AM05 predicts that barium indium niobate [Amm2, #38] has a harmonic average of the effective mass of holes over crystal directions of 0.695 m_e.
GGA-PBE gives a sheet of TiSTe a DOS within ~0.2 eV of E_F of 0.431 states/eV per atom.
GGA-PBEsol predicts that Al2Ga3P5 [I-4m2, #119] has a harmonic average of the effective mass of holes over crystal directions of 0.249 m_e.
RPBE predicts that half-Heusler lanthanum platinum bismuthide has a minimum optical phonon frequency ω_min at the Γ point (imaginary modes negative) of 75.65 cm⁻¹.
PET-MAD-S 1.6 (machine-learned potential) predicts that SnGe7 [R3] (+2.4% biaxial strain in the (0001) plane) has a strain-induced change in total energy of 6.795 meV atom⁻¹ and a mean biaxial stress (tension positive) of 2.105 GPa.
GGA-PBE predicts that Ca2O6SSe [Pmn21, #31] (+3.6% (001) biaxial strain) has a strain-induced change in total energy of 6.600 meV atom⁻¹ and a mean biaxial stress (tension positive) of 2.059 GPa.
PBE+D3(BJ) predicts that As3I3Sb4 [Cm, #8] has a DOS within ~0.2 eV of E_F of 0.147 states/eV per atom.
GGA-PBE predicts that metallic silver [Fm-3m, #225] has a DOS within ~0.2 eV of E_F of 0.275 states/eV per atom and a mean Fermi velocity ⟨v_F⟩ of 13.93 10⁵ m/s.